Computed values

formula	symmetry	case	functional	result
SnGeTe4	Cmc2_1, orthorhombic	+0.75% biaxial strain in the (010) plane	rev-vdW-DF2	cell parameter a 4.292 angstrom; lattice parameter b 14.48 angstrom; lattice constant c 12.03 angstrom; density ρ 6.234 g/cm³; average distance from each atom to its closest neighbor 2.818 angstrom; min. Sn–1NN distance 2.923 angstrom
CuBiCl4	C2/m	-	PBE+D3(BJ)	E_form -0.80 eV/atom